Relaxed structures from a DFT study of CH3 adsorbed on Al/Rh-terminated RhAl(110) precovered with 8.9 C per nm²

They can include metastable forms and reference structures, such as a clean host or a free molecule. Learned potentials proposed many of the starting structures, and made any amorphous part.

A slab (Al32C10H3Rh32), relaxed in rev-vdW-DF2 with the first 32 atoms held:
77
Lattice="10.3569 0 0 -3.4523 9.7646 0 0 0 25" pbc="T T F"
Rh 0.863 1.221 6
Al 3.452 1.221 6
Rh 6.042 1.221 6
Al 8.631 1.221 6
Al 0 3.662 6
Rh 2.589 3.662 6
Al 5.178 3.662 6
Rh 7.768 3.662 6
Rh -0.863 6.103 6
Al 1.726 6.103 6
Rh 4.315 6.103 6
Al 6.905 6.103 6
Al -1.726 8.544 6
Rh 0.863 8.544 6
Al 3.452 8.544 6
Rh 6.042 8.544 6
Al 0 0 8.114
Rh 2.589 0 8.114
Al 5.178 0 8.114
Rh 7.768 0 8.114
Rh -0.863 2.441 8.114
Al 1.726 2.441 8.114
Rh 4.315 2.441 8.114
Al 6.905 2.441 8.114
Al -1.726 4.882 8.114
Rh 0.863 4.882 8.114
Al 3.452 4.882 8.114
Rh 6.042 4.882 8.114
Rh -2.589 7.324 8.114
Al 0 7.324 8.114
Rh 2.589 7.324 8.114
Al 5.179 7.324 8.114
Al 3.424 1.173 10.226
Rh 6.013 1.188 10.174
Al 8.597 1.268 10.223
Al 0.098 3.708 10.206
Rh 2.619 3.668 10.189
Al 5.138 3.652 10.201
Rh 7.67 3.68 10.228
Rh -0.906 6.096 10.177
Al 6.898 6.144 10.232
Rh 4.343 6.152 10.197
Al -1.64 8.535 10.226
Al 3.503 8.565 10.218
Rh 6.108 8.591 10.224
Rh 0.859 1.231 10.272
Al 1.795 6.066 10.316
Rh 0.944 8.463 10.281
C -0.154 4.931 11.963
Rh 4.188 2.451 12.232
Rh -0.901 2.714 12.201
Al 5.264 7.334 12.229
Rh 5.959 4.774 12.323
C 7.496 3.366 12.438
Al -0.058 7.015 12.413
Al 8.363 5.157 12.51
Al -2.96 9.148 12.513
Rh 8.52 0.142 12.575
Al 6.55 1.683 12.622
Rh -0.448 9.564 12.555
Al 1.602 2.025 12.667
Rh 1.752 4.967 12.666
Al 2.017 8.721 12.713
C 4.74 0.764 13.016
C -0.204 1.187 13.125
C 2.792 3.447 13.321
C 1.689 6.758 13.356
C -1.544 8.022 13.357
C 3.946 8.686 13.451
Rh 7.237 6.856 13.725
C 5.3 5.978 13.823
Rh 3.508 6.93 13.971
Al 4.31 4.22 14.356
H 4.587 2.401 16.135
C 4.767 3.486 16.113
H 5.826 3.674 16.348
H 4.162 3.948 16.907

A slab (Al32C10H3Rh32), relaxed in rev-vdW-DF2 with the first 32 atoms held:
77
Lattice="10.3569 0 0 -3.4523 9.7646 0 0 0 25" pbc="T T F"
Rh 0.863 1.221 6
Al 3.452 1.221 6
Rh 6.042 1.221 6
Al 8.631 1.221 6
Al 0 3.662 6
Rh 2.589 3.662 6
Al 5.178 3.662 6
Rh 7.768 3.662 6
Rh -0.863 6.103 6
Al 1.726 6.103 6
Rh 4.315 6.103 6
Al 6.905 6.103 6
Al -1.726 8.544 6
Rh 0.863 8.544 6
Al 3.452 8.544 6
Rh 6.042 8.544 6
Al 0 0 8.114
Rh 2.589 0 8.114
Al 5.178 0 8.114
Rh 7.768 0 8.114
Rh -0.863 2.441 8.114
Al 1.726 2.441 8.114
Rh 4.315 2.441 8.114
Al 6.905 2.441 8.114
Al -1.726 4.882 8.114
Rh 0.863 4.882 8.114
Al 3.452 4.882 8.114
Rh 6.042 4.882 8.114
Rh -2.589 7.324 8.114
Al 0 7.324 8.114
Rh 2.589 7.324 8.114
Al 5.179 7.324 8.114
Al 3.447 1.228 10.1
Al 5.175 3.644 10.133
Rh 0.881 1.132 10.157
Al 8.612 1.263 10.183
Rh 2.499 3.748 10.245
Rh 4.334 6.104 10.172
Al 6.892 6.102 10.207
Al -1.618 8.5 10.204
Rh 0.933 8.531 10.2
Rh 6.16 8.503 10.206
Al -0.054 3.646 10.251
Rh 7.734 3.675 10.287
Rh -0.866 6.072 10.315
Al 1.739 6.169 10.283
Al 3.565 8.534 10.334
Rh 6.019 1.163 10.379
C -0.283 1.255 11.952
Rh 4.125 2.588 12.141
Rh 8.399 0.068 12.322
C 4.976 0.754 12.298
Al 1.575 2.216 12.336
Rh 5.679 4.817 12.348
Rh 3.013 0.075 12.351
C 2.855 4.109 12.458
Rh 0.852 4.746 12.506
Al 8.17 5.206 12.516
Al -0.49 7.296 12.514
Al 5.554 7.316 12.494
Al -2.967 9.259 12.491
Rh 9.116 2.832 12.603
Al 1.948 8.635 12.647
Rh 3.131 6.103 12.706
C 3.812 8.143 12.769
Al 6.699 1.868 12.891
C 1.332 6.686 12.997
C -0.689 4.261 13.603
C 5.502 3.16 13.667
C 6.577 5.936 13.659
C -1.376 8.793 13.696
Rh -2.542 7.301 14.004
Al 4.041 4.202 14.367
H 2.1 4.502 15.987
C 3.191 4.424 16.108
H 3.544 5.349 16.588
H 3.42 3.579 16.774

A slab (Al32C10H3Rh32), relaxed in rev-vdW-DF2 with the first 32 atoms held:
77
Lattice="10.3569 0 0 -3.4523 9.7646 0 0 0 25" pbc="T T F"
Rh 0.863 1.221 6
Al 3.452 1.221 6
Rh 6.042 1.221 6
Al 8.631 1.221 6
Al 0 3.662 6
Rh 2.589 3.662 6
Al 5.178 3.662 6
Rh 7.768 3.662 6
Rh -0.863 6.103 6
Al 1.726 6.103 6
Rh 4.315 6.103 6
Al 6.905 6.103 6
Al -1.726 8.544 6
Rh 0.863 8.544 6
Al 3.452 8.544 6
Rh 6.042 8.544 6
Al 0 0 8.114
Rh 2.589 0 8.114
Al 5.178 0 8.114
Rh 7.768 0 8.114
Rh -0.863 2.441 8.114
Al 1.726 2.441 8.114
Rh 4.315 2.441 8.114
Al 6.905 2.441 8.114
Al -1.726 4.882 8.114
Rh 0.863 4.882 8.114
Al 3.452 4.882 8.114
Rh 6.042 4.882 8.114
Rh -2.589 7.324 8.114
Al 0 7.324 8.114
Rh 2.589 7.324 8.114
Al 5.179 7.324 8.114
Al 3.421 1.231 10.139
Al 5.145 3.622 10.13
Rh 6.005 1.188 10.201
Al 8.583 1.264 10.242
Al -0.032 3.663 10.22
Rh 7.719 3.665 10.226
Rh 4.365 6.09 10.197
Al 6.96 6.098 10.226
Al 1.781 6.209 10.215
Al -1.648 8.514 10.203
Al 3.558 8.547 10.232
Rh 6.147 8.479 10.23
Rh 0.915 8.553 10.242
Rh 0.83 1.178 10.262
Rh 2.547 3.748 10.276
Rh -0.823 6.073 10.319
C 9.811 1.203 11.973
Rh 4.138 2.547 12.223
C 7.663 3.329 12.29
C 3.049 4.224 12.308
Rh 6.007 4.659 12.289
Rh 2.903 0.188 12.428
Rh 1.044 4.933 12.364
Al -0.393 7.398 12.444
Rh 4.78 9.622 12.367
Al 1.448 2.265 12.496
Al 5.753 7.136 12.522
Al -3.049 9.267 12.519
Al 6.537 1.739 12.643
Al 2.134 8.742 12.612
Al -1.658 5.029 12.688
Rh 3.235 6.199 12.774
C 4.765 0.758 12.899
C 1.423 6.812 12.992
C 3.999 7.984 13.034
Rh 9.057 2.413 13.355
C 0.112 3.601 13.408
C 6.801 5.678 13.743
C -1.439 8.742 13.673
Rh -2.412 7.139 13.976
Al 4.378 4.346 14.083
C 4.125 4.032 15.989
H 3.081 3.748 16.191
H 4.779 3.22 16.34
H 4.356 4.94 16.563

A slab (Al32C9Rh32), relaxed in rev-vdW-DF2 with the first 32 atoms held:
73
Lattice="10.3569 0 0 -3.4523 9.7646 0 0 0 25" pbc="T T F"
Rh 0.863 1.221 6
Al 3.452 1.221 6
Rh 6.042 1.221 6
Al 8.631 1.221 6
Al 0 3.662 6
Rh 2.589 3.662 6
Al 5.178 3.662 6
Rh 7.768 3.662 6
Rh -0.863 6.103 6
Al 1.726 6.103 6
Rh 4.315 6.103 6
Al 6.905 6.103 6
Al -1.726 8.544 6
Rh 0.863 8.544 6
Al 3.452 8.544 6
Rh 6.042 8.544 6
Al 0 0 8.114
Rh 2.589 0 8.114
Al 5.178 0 8.114
Rh 7.768 0 8.114
Rh -0.863 2.441 8.114
Al 1.726 2.441 8.114
Rh 4.315 2.441 8.114
Al 6.905 2.441 8.114
Al -1.726 4.882 8.114
Rh 0.863 4.882 8.114
Al 3.452 4.882 8.114
Rh 6.042 4.882 8.114
Rh -2.589 7.324 8.114
Al 0 7.324 8.114
Rh 2.589 7.324 8.114
Al 5.179 7.324 8.114
Al 3.42 1.172 10.223
Rh 6.006 1.187 10.176
Al 8.593 1.27 10.213
Al 5.131 3.644 10.225
Al 0.086 3.701 10.185
Rh 2.607 3.67 10.207
Rh 7.674 3.678 10.219
Rh -0.908 6.105 10.17
Rh 4.353 6.158 10.188
Al 6.911 6.153 10.233
Al -1.638 8.54 10.211
Al 3.505 8.559 10.215
Rh 6.108 8.589 10.231
Rh 0.857 1.224 10.264
Al 1.81 6.059 10.346
Rh 0.949 8.452 10.288
C -0.208 4.952 11.905
Rh -0.895 2.719 12.188
Rh 4.157 2.408 12.258
Rh 6.023 4.836 12.258
Al 5.237 7.327 12.254
C 7.496 3.363 12.419
Al -0.069 7.029 12.396
Al -2.959 9.13 12.498
Rh 8.518 0.144 12.558
Al 6.546 1.685 12.611
Al 8.381 5.129 12.645
Rh -0.422 9.557 12.583
Al 1.576 1.934 12.687
Rh 1.63 4.923 12.732
Al 2.031 8.701 12.697
C 4.754 0.739 13.042
C -0.235 1.167 13.12
C 2.671 3.35 13.39
C 1.68 6.733 13.358
C -1.52 8.06 13.4
C 3.944 8.716 13.463
Al 4.135 4.516 13.753
Rh 7.278 6.903 13.769
C 5.384 6.065 13.917
Rh 3.462 6.986 14.039
